Simulation summary

The point defect O$_\text{N}$ in tetragonal uranium nitride chloride (UNCl) (P4/nmm, No. 129) (1 in 8) was studied in PBEsol, where its total spin magnetic moment of the cell equals 16.97 μ_B and its highest spin moment of any atom equals 1.663 μ_B.

The neutral point defect V$_\text{Cl}$ in tetragonal palladium(II) oxychloride (Pd$_{2}$OCl$_{2}$) (I4$_{1}$/amd, No. 141) (30-atom cell, from the pure elements) was studied in PBEsol, where its formation energy equals 2.48 eV.

Within LDA, the point defect Si$_\text{Al}$ (site 1 of 3) in orthorhombic FeAl$_{6}$ (Cmcm, No. 63) (1 in 24) is found to have a density of states within about 0.4 eV of the Fermi energy of 0.342 states/eV per atom.

Within PBEsol, the (100) surface of BaSrZr2O6 (I-42m) (11.6 Å film) is found to have an ionization potential of 5.85 eV.

The (110) surface of Ta4W5Mo (P4/mmm) (9.0 Å film) was studied in HSE06, where its E$_{vac}$ − E$_{F}$ equals 4.78 eV.

Within optB86b-vdW, a (1 1 0) slab of tetragonal FeCo$_{2}$Pt (P4mm, No. 99) (7.4 Å film) is found to have an E$_{vac}$ − E$_{F}$ of 5.09 eV.

Within rev-vdW-DF2, the neutral point defect Li$_\text{i}$ in monoclinic SrPb$_{2}$O$_{2}$Cl$_{2}$ (C2/m, No. 12) (28-atom cell, from the pure elements) (remark: doubtful: it includes the strain energy of another functional's geometry) is found to have a formation energy of -0.33 eV.

Within PBEsol, a (10$\bar{1}$0) slab of trigonal CoPtCu$_{4}$ (P$\bar{3}$m1, No. 164) (4.5 Å film) is found to have a surface energy σ of 1.99 J m⁻².

The point defect Cd$_\text{Sn}$ in hexagonal Zr$_{3}$Nb$_{2}$Sn$_{3}$ (P6$_{3}$/mcm, No. 193) (1 in 12) was studied in r2SCAN+SOC, where its substitutional energy equals 1.31 eV.

Within PET-OMAD-S (machine-learned potential), the (10-10) surface of CdSn3Se4 (R-3m) (6.0 Å film) is found to have a surface energy σ of 0.37 J m⁻².

A (1 0 0) slab of orthorhombic LaSc$_{2}$Ga$_{4}$ (Immm, No. 71) (8.1 Å film) was studied in r2SCAN+SOC (remark: doubtful: it includes the strain energy of another functional's geometry), where its surface energy σ equals 1.38 J m⁻².

Within r2SCAN, a film with its surfaces parallel to the (001) planes of CoPt (about 7 Å thick) is found to have a net spin moment of 1.15 μ_B/atom.

Within HSE12s, a (1 0 0) slab of monoclinic Sc$_{5}$SnTe$_{5}$ (C2/m, No. 12) (12.2 Å film) (remark: doubtful: it includes the strain energy of another functional's geometry) is found to have a surface energy σ of 1.04 J m⁻².

Within TASK, a film with its surfaces parallel to the (001) planes of CeTeCl (about 8 Å thick, with Se for the outermost Te) is found to have an E$_{vac}$ − E$_{F}$ of 4.85 eV.

The neutral point defect V$_\text{O}$ (site 3 of 4) in orthorhombic strontium stannate (SrSnO$_{3}$) (C222$_{1}$, No. 20) (40-atom cell) was studied in r2SCAN, where its mean outward relaxation of the nearest neighbours around the defect equals -0.186 Å and its greatest distance moved by any host atom equals 1.086 Å.

Within MACE-MPA-0 (machine-learned potential), the point defect Pb$_\text{Tl}$ in tetragonal KTlTe$_{2}$ (I4/mcm, No. 140) (1 in 8) is found to have a substitutional energy of 0.06 eV.

Within r2SCAN, a free-standing 2D crystal of hexagonal SnAt$_{2}$ (P6$_{3}$mc, No. 186) (2 layers) is found to have a harmonic average of the effective mass of holes over crystal directions of 1.044 mₑ.

rhombohedral Ca$_{3}$MoO$_{6}$ (R$\bar{3}$, No. 148) was studied in DD-r2SCANH, where its calculated largest spacing between adjacent energy levels near the Fermi level equals 5.143 eV and its calculated energy of the lowest unoccupied state relative to the highest occupied state equals 5.143 eV.

A film with its surfaces parallel to the (100) planes of Ca$_{2}$CuFeO$_{3}$S (about 8 Å thick, with Mn for the outermost Fe) was studied in optPBE-vdW, where its E$_{vac}$ − E$_{F}$ equals 3.81 eV.

A (1 1 0) slab of orthorhombic LiBi$_{3}$O$_{4}$At$_{2}$ (Amm2, No. 38) (7.9 Å film) was studied in r2SCAN+D3(BJ), where its surface energy σ equals 0.62 J m⁻².

A (11$\bar{2}$0) slab of rhombohedral CoCu (R$\bar{3}$m, No. 166) (5.0 Å film) was studied in HSE06, where its density of states within about 0.2 eV of the Fermi energy equals 0.234 states/eV per atom and its highest spin moment of any atom equals 2.162 μ_B.

Within r2SCAN, trigonal Pt$_{9}$Li$_{2}$Ag (P$\bar{3}$m1, No. 164) is found to have a density of states within about 0.4 eV of the Fermi energy of 0.635 states/eV per atom and a ΔE$_{mix}$ vs. Pm$\bar{3}$m Pt$_{3}$Ag and Pm$\bar{3}$m Pt$_{3}$Li of 11.18 meV atom⁻¹.

A (0 1 0) slab of orthorhombic NiCu$_{5}$ (Amm2, No. 38) (7.5 Å film) was studied in HSE06 (remark: doubtful: it includes the strain energy of another functional's geometry), where its surface energy σ equals 1.60 J m⁻².

Within r2SCAN, M-type gadolinium tantalate (C2/c, No. 15) is found to have a calculated largest spacing between adjacent energy levels near the Fermi level of 4.438 eV and a calculated energy of the lowest unoccupied state relative to the highest occupied state of 4.438 eV.

cubic Na$_{3}$LiTi$_{4}$Ir$_{4}$Sn$_{4}$ (P$\bar{4}$3m, No. 215) was studied in PBEsol, where its incompressibility equals 143 GPa.

The neutral point defect V$_\text{S}$ (site 1 of 8) in trigonal WMo$_{2}$SnS$_{8}$ (P3m1, No. 156) (36-atom cell) was studied in rVV10 (remark: doubtful: the cells may differ in a second way, such as a distortion that only some of them made, so their differences needn't come from the stated change), where its density of states within about 0.4 eV of the Fermi energy equals 0.073 states/eV per atom.

Rh2AsBi (P21/c) was studied in HSE06, where its density of states within about 0.4 eV of the Fermi energy equals 0.420 states/eV per atom.

Within r2SCAN+rVV10, a (1 1 0) slab of orthorhombic V$_{3}$SiC (Cmcm, No. 63) (8.6 Å film) is found to have a density of states within about 0.2 eV of the Fermi energy of 0.703 states/eV per atom.

The point defect Hf$_\text{Ta}$ in tetragonal Mg$_{3}$TaPd$_{4}$ (P4/mmm, No. 123) (1 in 4) was studied in PBEsol, where its density of states within about 0.4 eV of the Fermi energy equals 0.424 states/eV per atom.

Within r2SCAN, monoclinic Sc$_{8}$Ir$_{4}$ZnIn (C2/m, No. 12) is found to have a mean separation ⟨d⟩ between indium and its 14 closest neighbors of 3.049 Å and a mean separation ⟨d⟩ between zinc and its 14 closest neighbors of 3.014 Å.

The (100) surface of YZnGa3 (I4mm) (8.3 Å film) was studied in PBEsol, where its E$_{vac}$ − E$_{F}$ equals 4.24 eV.

monoclinic Cu$_{8}$Al$_{3}$ (C2/m, No. 12) was studied in PBEsol, where its mean atomic volume equals 12.0 Å³/atom.